rhombohedral ordered CdSe0.5Te0.5(11-20) surface in No. 160, d_slab = 6.7 Å / HSE06@PBE / conduction band minimum below the vacuum level 3.73 eV
TaMoSe4, neutral Mo vacancy in a sheet, 36-atom cell, from the pure elements / PET-MAD-S 1.6 (machine-learned potential) / E_form 4.75 eV
monoclinic SrHfTaNbO8 in No. 8 / LAK (remark: doubtful: it includes the strain energy of another functional's geometry) / E_form -3.35 eV per atom
orthorhombic Mo2Fe(001) surface in No. 69, d_slab = 19.3 Å / DFT (PBE) / electron work function 4.94 eV
monoclinic MnFeCl4 in No. 12, isolated sheet, layer count 1 / DFT-LDA / magnetic moment per atom 1.50 μ_B/atom
KInTe2 in I4/mcm / MACE-MPA-0 (machine-learned potential) / E_form -0.74 eV per atom
triclinic ordered Ga0.5Al0.5N in No. 1, C-for-N substitution (C(N)) (site 3 of 6), substituted fraction x = 1/12 / DFT (r2SCAN) / substitution energy 4.67 eV
tetragonal Te3MoO12 in No. 123 / DFT (PBE) (remark: doubtful: it includes the strain energy of another functional's geometry) / E_form -0.66 eV per atom